{"formula": "CoSi2", "sg": "Fm-3m", "case": "freestanding 1.24-nm-thick (100)-oriented thin film, 9 atomic layers thick, Si-terminated top and bottom, top side covered with 7.1 ordered N adatoms per nm²", "xc": "r2SCAN meta-GGA", "Fermi-level DOS normalized per conductor atom [states/(eV atom)]": 0.246}
{"formula": "the reaction CH3OH* + F* → CH3O* + HF* on Ir(111)", "xc": "rev-vdW-DF2", "length of the breaking O-H bond in the transition state [angstrom]": 2.38, "dTS(H-F), forming bond [angstrom]": 0.94, "magnitude of the imaginary frequency at the transition state in the rigid-slab approximation [cm-1]": 225, "net Bader charge of the adsorbate at the transition state [e]": -0.42, "ZPE difference between transition state and initial state [eV]": -0.10}
{"formula": "TiN(111) with a complete O monolayer at the would-be N positions and 1/3 ML of H bound to O", "case": "N atom (in C6H19N2Si, which has no bond to the surface; bonded to 2 C and Si) of reacted SiMe2(NMe2)2 (turned into C6H19N2Si (with H from the slab, with no bond to the surface)), θ = 1.08 nm⁻²", "xc": "RPBE ΔSCF on r2SCAN+rVV10 geometries", "remark": "its lab check passed, but had no case like this; an idealized termination; other products may be lower; the hole is probably overscreened in this small cell; a charge-transfer final state, so the main line may lie higher", "N 1s core-level binding energy relative to EF (calibrated against one experimental peak) [eV]": 400.56, "ΔEB(N 1s) relative to the substrate line [eV]": 3.34}
{"formula": "dissociation of adsorbed SiClOC(CH3)(CHC(CH3)(O)) into adsorbed SiOC(CH3)(CHC(CH3)(O)) and an adsorbed Cl atom on the Ni/Si-terminated (111) surface of NiSi", "xc": "harmonic transition-state theory on r2SCAN+rVV10//rev-vdW-DF2", "remark": "the same calculation in rev-vdW-DF2 missed its lab check on barriers", "200 °C forward rate constant, log10(k/s⁻¹)": 5.1, "300 °C forward rate constant, log10(k/s⁻¹)": 6.4, "400 °C forward rate constant, log10(k/s⁻¹)": 7.4}
{"formula": "net ALD reaction MoCl4(g) + 6 SiH2Cl2(g) → MoSi2(s) + 6 H2(g) + 4 SiCl4(g)", "xc": "ωB97M(2) with measured sublimation enthalpies and rev-vdW-DF2's formation energy of the solid", "remark": "the same calculation in ωB97M-V missed its lab check", "change in enthalpy on reaction, ΔH, at 298 K [eV]": -5.30}
{"formula": "aqueous wet-etch step in which water, with help from HF, breaks the Si-F bond of the fluorinated SiO2 model cluster Si(OSiH3)3-F", "case": "3 additional explicit water molecules, 1 M etchant, associative mechanism", "xc": "ωB97M-V/SMD//B3LYP-D4", "remark": "this method missed its lab check", "ΔG‡(25 °C, largest rise from reactants or any earlier minimum) [kJ/mol]": 81.2, "log10(k_Eyring/s⁻¹) per bond at 25 °C with 1 mol/L etchant": -1.4, "dilute-limit log k at 25 °C (k = second-order Eyring rate constant per bond in M⁻¹ s⁻¹)": -1.4}
{"formula": "an O vacancy near the interface of amorphous SiO2 on amorphous InGaZnO4 (model 2)", "case": "1.8 Å into the amorphous SiO2 from interface 2, total charge 0, reaction: the O vacancy + H2 → 2 H on its cations", "xc": "HSE06 + transition-state theory with a kT/h prefactor", "remark": "one path at one site in one model; may include a change elsewhere in the stack; not checked against measurements", "log10(kf/s⁻¹) with zero-point energy correction at 125 °C": -10.1, "log10(kf/s⁻¹) with zero-point energy correction at 400 °C": -0.4, "log10 kr (s⁻¹, ZPE-corrected, T = 125 °C)": -11.4, "log10 kr (s⁻¹, ZPE-corrected, T = 400 °C)": -1.2}
{"formula": "acetic acid molecule adsorbed on the bare (100) surface of MgO", "case": "intact molecule, surface coverage 0.71 nm^-2", "xc": "ωB97M-V//r2SCAN+rVV10", "remark": "at best metastable, as a reacted form is lower in r2SCAN+rVV10", "E_slab+ads − E_slab − E_ads,free [eV]": -0.61}
{"formula": "AlFI3 adsorbed on Al/Rh-terminated RhAl(110)", "xc": "optB88-vdW//rev-vdW-DF2", "remark": "the same calculation in rev-vdW-DF2 missed its lab check; an adsorbate has partly split; some starts fell apart, so it may be short-lived", "energy of formation from Al(s), HF(g), HI(g) and H2(g) [eV]": -7.95}
{"formula": "amorphous In-Ga-Zn-O (In:Ga:Zn = 1:1:2)", "case": "H atom (neighbours Ga at 1.66 Å (which has 4 O), In at 2.17 Å (4 O); nearest O at 2.38 and 2.51 Å) at an O vacancy holding one H (charge 0; as H on metal; the missing O was bonded to 2 Ga and 1 Zn; nearest metals Ga at 1.9 Å, Zn at 2.5 Å, Ga at 2.7 Å, Zn at 3.1 Å and Zn at 3.2 Å)", "xc": "LAK on r2SCAN geometries", "remark": "not checked against measurements; a learned potential made the glass; this form is never the stable one in HSE06", "isotropic hyperfine constant A_iso of ¹H [MHz]": 18.2, "¹H hyperfine coupling tensor principal component (smallest in magnitude) [MHz]": 16.3, "¹H A-tensor principal value (middle by absolute value) [MHz]": 16.5, "principal hyperfine parameter Aii of ¹H (largest in magnitude) [MHz]": 21.6}
{"formula": "(2×1) Si(100) with one fluorine atom chemisorbed on each atom of the surface dimers", "case": "etch step (*Si)2(*SiF)SnF + HF(g) → (*Si)2SnF2 + *SiHF (HF breaking the Sn-Si dimer bond; Sn in place of the reacting Si atom), 1.18 nm² slab model", "xc": "r2SCAN+rVV10", "remark": "this method missed its lab check on barriers", "E(TS) − E(adsorbed reactants) [eV]": 1.15, "TS energy relative to isolated reactants [eV]": 0.77, "backward barrier [eV]": 1.45}
{"formula": "AlN(10-10), with one NH2 on each top Al and one H on each top N, after adsorbing 1.1 HCl per nm²", "case": "removal of one surface atom as NH3(g), A = 0.93 nm² per surface cell", "xc": "rev-vdW-DF2//r2SCAN+rVV10", "remark": "not checked against measurements; an upper bound", "E_removal (easiest site found, any ligands from the surface) [eV]": 0.58}
{"formula": "aqueous cleavage of the Si-C bond of Si(OH)3-CH2NH2 (a cluster model of a low-k film, as made or after a plasma) by HF2⁻", "case": "3 additional explicit water molecules, 1 M etchant, associative mechanism", "xc": "ωB97M-V/SMD//B3LYP-D4", "remark": "this method missed its lab check; the change with temperature is unreliable; B3LYP-D4 and ωB97M-V disagree, so the saddle may be misplaced", "ΔG‡(80 °C, largest rise from reactants or any earlier minimum) [kJ/mol]": 104.7, "log10(k_Eyring/s⁻¹) per bond at 80 °C with 1 mol/L etchant": -2.6}
{"formula": "NCO⁻ loss from SiCl2(NCO)⁻ to form SiCl2 in the gas phase", "xc": "ωB97M-V//ωB97X-D3(BJ)", "remark": "not checked against measurements", "0 K dissociation energy [eV]": 2.50}
{"formula": "bare (110) face of tungsten", "case": "reaction MoCl5 → MoCl4* + Cl* at a full inhibitor layer of hexanethiol (bound by HexSH → C6H13S* + ½ H2; 6.1 per nm²), A = 1.48 nm², P = 10 Pa", "xc": "transition-state theory on r2SCAN+rVV10", "remark": "not checked against measurements; each molecule is taken to wait as the bound ion; from a constrained structure, not a true saddle; the adsorbed precursor is ionized, so this holds only at about one per cell; the final products' energy is unknown; the inhibitors move aside, over an unknown barrier; the top may be a constrained point on the way into the layer; with estimated vibrations", "log10 of net reaction events per site per second at 250 °C, disregarding competing reactions": -22.6, "log10 of net reaction events per site per second at 400 °C, disregarding competing reactions": -17.7, "log10 of net reaction events per site per second at 550 °C, disregarding competing reactions": -14.6}
{"formula": "cubic BAs", "case": "Mo replacing B, charge -1, defect conc. 1E20 cm-3, w/o free-carrier scattering", "xc": "HSE06 (partly with r2SCAN force constants) + T-matrix and Boltzmann transport", "remark": "the same calculation in r2SCAN missed its lab check on dopants that give free carriers; from a small supercell, whose images affect the defect strongly", "kL (T = 200 K) [W/(m K)]": 173, "kL (T = 400 K) [W/(m K)]": 114, "kL (T = 600 K) [W/(m K)]": 92.0}